Computed values

Ba3 O9 Sc4 (No. 148) was studied in HSE06 (remark: doubtful), where its directional harmonic mean hole mass ⟨1/m_h*⟩⁻¹ equals 1.400 m_0. Ga1 O3 Sb1 (No. 62) was studied in LAK, where its directional harmonic mean hole mass ⟨1/m_h*⟩⁻¹ equals 2.334 m_0 and its median photon energy hν for optical transitions equals 6.816 eV. W2MoSe6 (P-6m2) was studied in rev-vdW-DF2, where its directional harmonic mean hole mass ⟨1/m_h*⟩⁻¹ equals 1.004 m_0. S9 Sb2 Si3 (No. 176) (-2% equibiaxial strain in (0001)) was studied in rev-vdW-DF2, where its directional harmonic mean hole mass ⟨1/m_h*⟩⁻¹ equals 2.483 m_0, its strain energy per atom equals 3.599 meV per atom and its mean in-plane stress (negative in compression) equals -1.110 GPa.